Computed values

When an O atom (bonded to 1 Ga and 2 Zn; 3.82 Å from the defect) at an O vacancy holding one H (charge +1; as H on metal; the missing O was bonded to 1 In, 1 Ga and 2 Zn; nearest metals Ga at 1.7 Å, Zn at 2.1 Å, Zn at 2.3 Å, In at 2.8 Å and Ga at 3.5 Å) in amorphous In-Ga-Zn oxide (In:Ga:Zn = 1:3:2) is calculated with r²SCAN (remark: such values missed their lab check; a learned potential made the glass), the quadrupole coupling C_Q of ¹⁷O is 5.01 MHz and the field-gradient asymmetry η is 0.18.